DFT results

DFT-r2SCAN predicts that intermetallic LaPtCuSn$_{2}$ (P2$_{1}$/m, monoclinic) has a reflectivity at 450 nm of 45 %, a reflectivity at 550 nm of 49 %, a reflectivity at 633 nm of 50 % and a reflectivity at 650 nm of 50 %.
DFT-r2SCAN gives intermetallic MgAu$_{2}$Al (P6$_{3}$/mmc, hexagonal) a reflectivity at 450 nm of 67 %, a reflectivity at 550 nm of 65 %, a reflectivity at 633 nm of 63 % and a reflectivity at 650 nm of 63 %.
DFT-r2SCAN predicts that Mg2Pd2In (Immm) has a reflectivity at 450 nm of 46 %, a reflectivity at 550 nm of 54 %, a reflectivity at 633 nm of 62 % and a reflectivity at 650 nm of 65 %.
DFT-r2SCAN gives Fe2RuSi (Pmmm) a reflectivity at 450 nm of 55 %, a reflectivity at 550 nm of 58 %, a reflectivity at 633 nm of 60 % and a reflectivity at 650 nm of 60 %.
DFT-r2SCAN predicts that intermetallic Ti$_{2}$IrCu (Cmcm, orthorhombic) has a reflectivity at 450 nm of 37 %, a reflectivity at 550 nm of 47 %, a reflectivity at 633 nm of 56 % and a reflectivity at 650 nm of 57 %.
r2SCAN+rVV10 gives La4GeAsI2 (#10) a reflectivity at 450 nm of 29 %, a reflectivity at 550 nm of 25 %, a reflectivity at 633 nm of 21 % and a reflectivity at 650 nm of 21 %.
DFT-r2SCAN gives intermetallic Ba$_{4}$Au$_{3}$ (C2/m, monoclinic) a reflectivity at 450 nm of 49 %, a reflectivity at 550 nm of 67 %, a reflectivity at 633 nm of 66 % and a reflectivity at 650 nm of 66 %.
DFT-r2SCAN gives Sc2Mg2AuHgZn2 (P-4m2) a reflectivity at 450 nm of 48 %, a reflectivity at 550 nm of 38 %, a reflectivity at 633 nm of 49 % and a reflectivity at 650 nm of 51 %.
DFT-r2SCAN gives intermetallic Nb$_{5}$Ga (Cmmm, orthorhombic) a reflectivity at 450 nm of 54 %, a reflectivity at 550 nm of 60 %, a reflectivity at 633 nm of 63 % and a reflectivity at 650 nm of 64 %.
DFT-r2SCAN gives the calcium silver zinc germanide Ca$_{2}$AgZn$_{4}$Ge$_{3}$ (P$\bar{4}$m2, tetragonal) a reflectivity at 450 nm of 52 %, a reflectivity at 550 nm of 48 %, a reflectivity at 633 nm of 46 % and a reflectivity at 650 nm of 46 %.
DFT-r2SCAN predicts that intermetallic CaPdPtIn$_{2}$ (P4/nmm, tetragonal) has a reflectivity at 450 nm of 51 %, a reflectivity at 550 nm of 65 %, a reflectivity at 633 nm of 69 % and a reflectivity at 650 nm of 69 %.
DFT-r2SCAN gives Mg2HfZr (P21/m) a reflectivity at 450 nm of 61 %, a reflectivity at 550 nm of 65 %, a reflectivity at 633 nm of 62 % and a reflectivity at 650 nm of 60 %.
r2SCAN+rVV10 predicts that the barium tin antimonide BaSnSb$_{2}$ (I4/mcm, tetragonal) has a reflectivity at 450 nm of 46 %, a reflectivity at 550 nm of 45 %, a reflectivity at 633 nm of 46 % and a reflectivity at 650 nm of 46 %.
DFT-r2SCAN gives intermetallic Y$_{2}$Ni$_{2}$Ag (P4/mbm, tetragonal) a reflectivity at 450 nm of 56 %, a reflectivity at 550 nm of 61 %, a reflectivity at 633 nm of 59 % and a reflectivity at 650 nm of 59 %.
DFT-r2SCAN predicts that La2Ni4AgSi3 (P-4m2) has a reflectivity at 450 nm of 44 %, a reflectivity at 550 nm of 52 %, a reflectivity at 633 nm of 52 % and a reflectivity at 650 nm of 51 %.
DFT-r2SCAN predicts that Ag2Zn8Ga (C2/m) has a reflectivity at 450 nm of 80 %, a reflectivity at 550 nm of 83 %, a reflectivity at 633 nm of 85 % and a reflectivity at 650 nm of 85 %.
DFT-r2SCAN gives La$_{3}$MgP$_{2}$N$_{6}$ (P$\bar{3}$m1, trigonal) a reflectivity at 450 nm of 23 %, a reflectivity at 550 nm of 22 %, a reflectivity at 633 nm of 19 % and a reflectivity at 650 nm of 19 %.
DFT-r2SCAN predicts that intermetallic Hf$_{3}$Zr$_{2}$Rh$_{3}$ (Immm, orthorhombic) has a reflectivity at 450 nm of 46 %, a reflectivity at 550 nm of 57 %, a reflectivity at 633 nm of 63 % and a reflectivity at 650 nm of 63 %.
DFT-r2SCAN predicts that intermetallic Ba$_{2}$AuGa$_{3}$Al$_{4}$ (P$\bar{4}$m2, tetragonal) has a reflectivity at 450 nm of 58 %, a reflectivity at 550 nm of 58 %, a reflectivity at 633 nm of 57 % and a reflectivity at 650 nm of 56 %.
DFT-r2SCAN gives intermetallic Zr$_{2}$AgAu (P4mm, tetragonal) a reflectivity at 450 nm of 62 %, a reflectivity at 550 nm of 56 %, a reflectivity at 633 nm of 54 % and a reflectivity at 650 nm of 52 %.
DFT-r2SCAN predicts that intermetallic CaMg$_{2}$Au$_{8}$ (C2/m, monoclinic) has a reflectivity at 450 nm of 64 %, a reflectivity at 550 nm of 71 %, a reflectivity at 633 nm of 74 % and a reflectivity at 650 nm of 75 %.
DFT-r2SCAN predicts that intermetallic Rh$_{3}$Ga (Imm2, orthorhombic) has a reflectivity at 450 nm of 65 %, a reflectivity at 550 nm of 67 %, a reflectivity at 633 nm of 66 % and a reflectivity at 650 nm of 67 %.
DFT-r2SCAN predicts that Pt5AgZn4 (P4/mmm) has a reflectivity at 450 nm of 54 %, a reflectivity at 550 nm of 58 %, a reflectivity at 633 nm of 60 % and a reflectivity at 650 nm of 61 %.
DFT-r2SCAN gives the yttrium iridium aluminum boride YIr$_{2}$AlB (Cmcm, orthorhombic) a reflectivity at 450 nm of 45 %, a reflectivity at 550 nm of 46 %, a reflectivity at 633 nm of 47 % and a reflectivity at 650 nm of 47 %.
DFT-r2SCAN predicts that La2ScPt7P3 (I-4m2) has a reflectivity at 450 nm of 45 %, a reflectivity at 550 nm of 52 %, a reflectivity at 633 nm of 51 % and a reflectivity at 650 nm of 52 %.
DFT-r2SCAN gives intermetallic TbRhIn (P$\bar{6}$2m, hexagonal) a reflectivity at 450 nm of 53 %, a reflectivity at 550 nm of 48 %, a reflectivity at 633 nm of 46 % and a reflectivity at 650 nm of 47 %.
DFT-r2SCAN predicts that Y6CuZn5 (Cmmm) has a reflectivity at 450 nm of 46 %, a reflectivity at 550 nm of 47 %, a reflectivity at 633 nm of 49 % and a reflectivity at 650 nm of 49 %.
r2SCAN+rVV10 predicts that Hf3Te2 (I4/mmm) has a reflectivity at 450 nm of 39 %, a reflectivity at 550 nm of 37 %, a reflectivity at 633 nm of 36 % and a reflectivity at 650 nm of 37 %.
DFT-r2SCAN gives Ti$_{4}$CP$_{2}$N (P$\bar{3}$m1, trigonal) a reflectivity at 450 nm of 52 %, a reflectivity at 550 nm of 51 %, a reflectivity at 633 nm of 49 % and a reflectivity at 650 nm of 49 %.
DFT-r2SCAN gives Ca2AgGa (Amm2) a reflectivity at 450 nm of 53 %, a reflectivity at 550 nm of 53 %, a reflectivity at 633 nm of 62 % and a reflectivity at 650 nm of 63 %.
DFT-r2SCAN predicts that intermetallic Ca$_{2}$AuGa$_{5}$ (Cmcm, orthorhombic) has a reflectivity at 450 nm of 60 %, a reflectivity at 550 nm of 60 %, a reflectivity at 633 nm of 63 % and a reflectivity at 650 nm of 64 %.
DFT-r2SCAN gives intermetallic CaPt$_{2}$Ga (R$\bar{3}$m, rhombohedral) a reflectivity at 450 nm of 54 %, a reflectivity at 550 nm of 57 %, a reflectivity at 633 nm of 61 % and a reflectivity at 650 nm of 61 %.